Crystal & System & Theory & Remark & Shortest nonbonded distance from adsorbate W to surface N [Å] & Largest change in W-F bond length on adsorption [Å] \\
\hline
WF6 adsorbed on GaN(0001), with NH2 on three in four of the top Ga atoms and NH3 on the rest & coverage 0.95 per nm², intact & r2SCAN+rVV10 & the gap nearly closes, so it's sensitive to the cell and method; the slab has an unscreened polarization field & 3.79 & 0.004 \\